{"compound": "MgTaO2N", "space_group": "P21/m, monoclinic", "method": "r²SCAN+rVV10", "volume per atom [Å3/atom]": 11.3}
{"compound": "LiLu2Ru", "space_group": "Fm-3m, cubic", "method": "r²SCAN+rVV10", "volume per atom [Å3/atom]": 19.1}
{"compound": "SrRhGa", "space_group": "P4/nmm, tetragonal", "method": "r²SCAN+rVV10", "volume per atom [Å3/atom]": 23.4}
{"compound": "CuZnP", "space_group": "Pnma, orthorhombic", "method": "r²SCAN", "volume per atom [Å3/atom]": 14.2}
{"compound": "Dy3Ni6Ga2", "space_group": "Im-3m, cubic", "method": "r²SCAN", "volume per atom [Å3/atom]": 15.6}
{"compound": "Rb2BiCl4F", "space_group": "Cmcm, orthorhombic", "method": "r²SCAN+rVV10", "volume per atom [Å3/atom]": 31.1}
{"compound": "SrLa3Ga6", "space_group": "Amm2", "method": "r²SCAN", "volume per atom [Å3/atom]": 26.2}
{"compound": "In2TeSe4", "space_group": "I4/m, tetragonal", "method": "r²SCAN+rVV10", "volume per atom [Å3/atom]": 28.5}